{"compound": "amorphous InGaZnO4 quenched at 270 K/ps", "system": "O atom (bonded to 2 In and 1 Zn; 3.68 Å from the defect) at interstitial H (charge +1; as a hydroxyl; nearest metals Ga at 2.4 Å, In at 2.6 Å, In at 2.8 Å, Zn at 2.9 Å and Ga at 3.1 Å)", "method": "r2SCAN meta-GGA", "remark": "not checked against measurements; a learned potential made the glass; without the cell's charged background, about 0.2 eV higher per unit of positive charge; with the core hole its sign may differ", "initial-state O 1s binding-energy shift (relative to its element's mean in the defect-free film) [eV]": -0.21, "initial-state O 1s binding-energy shift (relative to the same atom without the defect) [eV]": 0.32}